DFT results

crystal & system & functional & remark & removal energy (at the easiest site found, with any ligands taken from the surface) [eV] \\
\hline
Si(111):H, one H on each top Si atom, after substituting Br for 5.2 H per nm² & removal of one surface atom as SiBr4(g), 1.15 nm^2 surface supercell & r²SCAN+rVV10 & not checked against measurements; an upper bound & 6.94 \\
initially bare Cu(110), after adsorbing 8.4 S per nm² & removal of one surface atom as Cu(g), 0.72 nm² cell & r²SCAN+rVV10 & not checked against measurements; a rebuilt layer, which a real surface needn't reach; an upper bound & 4.45 \\
initially bare Si0.5Ge0.5(100), with buckled dimers (p(2×2)), after adsorbing 3.3 HF per nm² & removal of one surface atom as GeH(g), 1.23 nm^2 surface supercell & RPBE//r²SCAN+rVV10 & not checked against measurements; an upper bound; one random arrangement of the alloy & 4.67 \\